DFT results

a (110)-oriented zincblende BP surface (atoms: as cut) was studied in r2SCAN+rVV10, where its ionisation energy I at the semilocal level equals 5.64 eV and its depth of the conduction band minimum below the vacuum level in semilocal DFT equals 4.27 eV.

PtCu2Ag5 (P4/mmm) was studied in r2SCAN, where its volume per atom equals 15.6 Å³ per atom.

Ca2In2O5 (Cc) was studied in r2SCAN, where its volume per atom equals 14.4 Å³ per atom.

TlLu15Bi16O48 (R3) was studied in r2SCANh, where its theoretical band gap Eg equals 3.81 eV.

Within r2SCAN+D4, AgCuSb2Se4 (P21/m) is found to have a mean specific surface energy of the Wulff polyhedron of 0.36 J/m2, a largest {hkl} Wulff area fraction of 29 %, an equilibrium crystal shape (ECS) flatness of 1.16, a degree of elongation of the equilibrium particle shape of 1.16, a sphericity of the equilibrium crystal shape of 0.91 and an energy of formation for a particle 5 nanometres in size of -0.151 eV per atom.

Ca6Sn2O (Fm-3m) was studied in r2SCAN, where its theoretical density equals 3.45 g cm⁻³, its E_compound − E_competing phases equals 30 meV atom⁻¹ and its E_coh equals 3.66 eV per atom.

MgAs2O4 (P4_2/mbc) was studied in r2SCAN, where its mean specific surface energy of the Wulff polyhedron equals 0.43 J/m2, its largest {hkl} Wulff area fraction equals 49 %, its equilibrium crystal shape (ECS) flatness equals 1, its degree of elongation of the equilibrium particle shape equals 1.71, its sphericity of the equilibrium crystal shape equals 0.87 and its energy of formation for a particle 5 nanometres in size equals -1.773 eV per atom.

Within perturbation theory for the dielectric response (r2SCAN), Tl2MoO4 (C2) is found to have an ε∞ (polaron model input) of 4.50.